ilmenite-type ZnSiO3 (R-3), Si-site Au (AuSi), sublattice concentration 1/8 | DFT-r2SCAN | lattice constant a 4.821 Å | lattice constant c 13.82 Å | mean distance from the doped site to its 6 nearest neighbours 2.061 Å | change in volume per atom 3.683 %
orthorhombic hafnium titanium nickel silicide Hf2TiNi4Si4 (Immm), Ni-site Co (CoNi), sublattice concentration 1/12 | DFT-r2SCAN | lattice constant a 3.809 Å | lattice constant b 6.274 Å | lattice constant c 12.47 Å | mean distance from the doped site to its 10 nearest neighbours 2.531 Å | change in volume per atom -0.129 %
InGaPSb (P3m1), Ge substituting for Ga, 11.1% Ge | DFT-r2SCAN | lattice constant a 4.264 Å | lattice constant c 6.974 Å | mean distance from the doped site to its 4 nearest neighbours 2.598 Å | change in volume per atom 0.822 %
monoclinic Ag2 O4 Si1 Zn1 (Pc), Ag-site Na (NaAg) (site 2 of 2), sublattice concentration 1/8 | DFT-HSE06 | lattice constant a 5.438 Å | lattice constant b 5.540 Å | lattice constant c 8.806 Å | mean distance from the doped site to its 4 nearest neighbours 2.358 Å | change in volume per atom -0.406 %
orthorhombic francium rubidium manganese fluoride FrRbMnF5 (Pmmm) | DFT-HSE06 | lattice constant a 4.238 Å | lattice constant b 6.084 Å | lattice constant c 6.682 Å
intermetallic Mg3Ga, (111) slab, thickness t ≈ 12 Å | DFT-PBEsol | lattice constant a 6.100 Å | mean distance to the nearest neighbour 3.008 Å | height between the outermost atoms 10.13 Å
hexagonal strontium nickel germanide SrNi3Ge2 (P6_3/mmc) | DFT-r2SCAN | lattice constant a 4.012 Å | lattice constant c 14.28 Å | density 6.823 g/cm³ | mean distance to the nearest neighbour 2.517 Å | shortest distance between two atoms 2.342 Å
monoclinic As1 Ba4 N2 P1 Zn2 (Pm) | DFT-HSE06 | lattice constant a 7.141 Å | lattice constant b 4.145 Å | lattice constant c 9.124 Å | density 5.274 g/cm³ | mean distance to the nearest neighbour 2.349 Å | mean distance from P to its 2 nearest neighbours 2.438 Å
hexagonal B1 Mg3 N3 (P6_3/mmc), B-site Fe (FeB), sublattice concentration 1/8 | DFT-r2SCAN | lattice constant a 3.548 Å | lattice constant c 16.06 Å | mean distance from the doped site to its 2 nearest neighbours 1.715 Å | change in volume per atom 1.076 %
Ru2RhCoAl4 (R-3m) | DFT-r2SCAN | lattice constant a 4.162 Å | lattice constant c 20.42 Å
orthorhombic intermetallic Ru2Ni3Al5 (Cmmm) | DFT-r2SCAN | lattice constant a 4.064 Å | lattice constant b 20.38 Å | lattice constant c 2.997 Å | density 6.865 g/cm³ | mean distance to the nearest neighbour 2.489 Å | mean distance from Al to its 14 nearest neighbours 2.695 Å
rhombohedral gallium telluride Ga7Te10 (R32), Ga-site In (InGa) (site 1 of 3), sublattice concentration 1/14 | DFT-r2SCAN | lattice constant a 14.60 Å | lattice constant c 18.23 Å | mean distance from the doped site to its 4 nearest neighbours 2.797 Å | change in volume per atom 1.273 %
trigonal hafnium zirconium niobium sulfide Hf2ZrNbS8 (P3m1) | r2SCAN+D3(BJ) | lattice constant a 3.579 Å | lattice constant c 23.45 Å
Cd3Hg2Zn3S8 (P3m1) | DFT-HSE06 | lattice constant a 4.037 Å | lattice constant c 26.63 Å
La2CuO4 (Cmce), N substituting for O (6-fold site), 1 in 16 | DFT-r2SCAN | lattice constant a 5.317 Å | lattice constant b 13.19 Å | lattice constant c 5.387 Å | mean distance from the doped site to its 2 nearest neighbours 1.872 Å | change in volume per atom -0.872 %
orthorhombic intermetallic CaYAu2Ga4 (Amm2) | DFT-r2SCAN | lattice constant a 6.649 Å | lattice constant b 4.496 Å | lattice constant c 10.28 Å
rhombohedral Al6 As1 N5 (R3), As-site Si (SiAs), sublattice concentration 1/4 | DFT-r2SCAN | lattice constant a 5.651 Å | lattice constant c 15.62 Å | mean distance from the doped site to its 4 nearest neighbours 2.297 Å | change in volume per atom 0.052 %
tetragonal scandium cobalt iron germanide ScCoFeGe2 (I-4m2), Fe-site Zn (ZnFe), sublattice concentration 1/5 | DFT-r2SCAN | lattice constant a 3.875 Å | lattice constant c 9.889 Å | mean distance from the doped site to its 4 nearest neighbours 2.413 Å | change in volume per atom 1.262 %
tetragonal intermetallic Co2CuAl3 (P4/mmm) | DFT-r2SCAN | lattice constant a 2.823 Å | lattice constant c 8.861 Å | density 6.170 g/cm³ | mean distance to the nearest neighbour 2.462 Å | mean distance from Co to its 14 nearest neighbours 2.625 Å
orthorhombic intermetallic TiWMoAl9 (Fmm2) | DFT-r2SCAN | lattice constant a 5.360 Å | lattice constant b 8.353 Å | lattice constant c 16.11 Å
monoclinic S2 Se2 Sn1 Zr1 (Cm) | DFT-r2SCAN | lattice constant a 13.14 Å | lattice constant b 7.561 Å | lattice constant c 7.509 Å
orthorhombic silver iron tin sulfide Ag2FeSnS4 (Fmm2) | DFT-PBEsol | lattice constant a 7.752 Å | lattice constant b 7.768 Å | lattice constant c 11.59 Å
trigonal Al4 Ga2 N3 P3 (P3m1), Ga-site In (InGa) (4-fold site), sublattice concentration 1/8 | DFT-r2SCAN | lattice constant a 3.509 Å | lattice constant c 17.21 Å | mean distance from the doped site to its 4 nearest neighbours 2.418 Å | change in volume per atom 1.056 %
Pb2Sn2S3Se (P4mm) | DFT-r2SCAN | lattice constant a 4.205 Å | lattice constant c 12.09 Å